{"compound": "C2 Mo1 Y1 (0 0 1) surface", "space_group": "No. 62", "method": "r2SCAN meta-GGA", "surface energy [J/m²]": 1.77}